crystal & symmetry & case & method & remark & net magnetization [μB/atom] \\
\hline
TiPdHg2 & P4/mmm & - & MS-PBEl & not the ground state & 0.48 \\
MoAsO5 & C2/c, #15 & at 4 GPa & r2SCAN meta-GGA & - & 0.14 \\
TiCaSeO6 & P-31m, #162 & - & LAK & - & 0.06 \\
InCo & Pm-3m, #221 & - & r2SCAN meta-GGA & - & 0.39 \\
Ce2CoRuSi2 & P-4m2 & - & r2SCAN meta-GGA & - & 0.32 \\
Ga2CoIr2FeZr2 & P-4m2, #115 & - & HSE06 hybrid DFT & - & 0.13 \\
In2CuCoNi2 & P3m1, #156 & -3% biaxial strain in the (0001) plane & r2SCAN meta-GGA & - & 0.26 \\
CoPd5 & Cmmm & at 5 GPa & r2SCAN meta-GGA & - & 0.64 \\
AlSnFe & I4mm, #107 & - & HSE03 & - & 0.40 \\
CoIr2W & Ama2, #40 & - & r2SCAN meta-GGA & - & 0.30 \\
Pb2RuCaO6 & R-3, #148 & +4.5% uniaxial strain along [1-100] & mBEEF & - & 0.20 \\
Al4Cr & I4/m, #87 & spins alternating (110) planes & vdW-DF-cx & - & 0.00 \\
ordered FeS0.25Te0.75 & P4mm, #99 & +3% biaxial strain in the (001) plane & HSE06 hybrid DFT & - & 0.99 \\
TiFe2Ga5 & I4/mmm & - & r2SCAN meta-GGA & - & 0.60 \\
Ti3MoRu3Co & P4mm & +1% biaxial strain in the (100) plane & HSEsol & - & 0.30 \\
Ti6Nb3FeCo2 & Cmmm & - & DFT (PBEsol) & - & 0.09 \\